Calculated properties

## gaseous ZrCl2(OEt), name: dichloro(ethoxo)zirconium
ωB97M-V//ωB97X-D3(BJ) results
remark: not checked against measurements
IP_vert: 7.31 eV
adiabatic ionization potential: 7.08 eV
vertical first electron affinity: 0.84 eV
electron affinity E(optimized neutral) − E(optimized anion): 0.94 eV
vertical detachment energy (VDE) of the anion: 0.99 eV

## gaseous SnH2F2, name: difluorodihydridotin
B2GP-PLYP-D3(BJ)//ωB97X-D3(BJ) results
remark: not checked against measurements
IP_vert: 12.54 eV
adiabatic ionization potential: 11.66 eV
electron affinity E(optimized neutral) − E(optimized anion): 0.85 eV
vertical detachment energy (VDE) of the anion: 2.76 eV

## gaseous OsO2Cl, name: chlorodioxoosmium
PBE0-D3(BJ)//ωB97X-D3(BJ) results
remark: not checked against measurements
IP_vert: 10.11 eV
adiabatic ionization potential: 9.92 eV
vertical first electron affinity: 2.54 eV
electron affinity E(optimized neutral) − E(optimized anion): 2.70 eV
vertical detachment energy (VDE) of the anion: 2.94 eV

## gaseous HfCl(OMe)2, name: chlorodimethoxohafnium
CCSD(T)//ωB97X-D3(BJ) results
remark: not checked against measurements
IP_vert: 6.75 eV
adiabatic ionization potential: 6.52 eV
vertical first electron affinity: 0.69 eV
electron affinity E(optimized neutral) − E(optimized anion): 0.75 eV
vertical detachment energy (VDE) of the anion: 0.80 eV

## gaseous GaMe3(CO), name: carbonyltrimethylgallium
ωB97M-V//ωB97X-D3(BJ) results
remark: not checked against measurements
IP_vert: 9.36 eV
adiabatic ionization potential: 8.36 eV
electron affinity E(optimized neutral) − E(optimized anion): 0.34 eV
vertical detachment energy (VDE) of the anion: 1.38 eV

## gaseous YBr2(NH2), name: amidodibromoyttrium
ωB97M-V//ωB97X-D3(BJ) results
remark: not checked against measurements
IP_vert: 9.89 eV
adiabatic ionization potential: 9.10 eV
vertical first electron affinity: 0.86 eV
electron affinity E(optimized neutral) − E(optimized anion): 1.01 eV
vertical detachment energy (VDE) of the anion: 1.17 eV

## gaseous TeCl(OiPr), name: chloro(isopropoxo)tellurium
B2GP-PLYP-D3(BJ)//ωB97X-D3(BJ) results
remark: not checked against measurements
IP_vert: 8.28 eV
vertical first electron affinity: 0.35 eV
electron affinity E(optimized neutral) − E(optimized anion): 1.95 eV
vertical detachment energy (VDE) of the anion: 3.21 eV

## gaseous SiH2Me2, name: dimethylsilane
r²SCAN-D4//ωB97X-D3(BJ) results
remark: not checked against measurements
IP_vert: 10.80 eV
adiabatic ionization potential: 9.78 eV